At the PBE level, 4H-carborundum (P6_3mc) shows a theoretical band-gap energy of 2.22 eV. Experimentally, it has a band gap of 3.26 eV (4H, below 5 K).